{"compound": "tetragonal barium calcium manganese oxide (BaCaMn₂O₆)", "space_group": "P4/mmm", "system": "(001) biaxial strain, ε∥ = +1.5%, ε⊥ = 0", "method": "DFT (PBE)", "remark": "not the ground state", "magnetization M [μB/atom]": 0.60}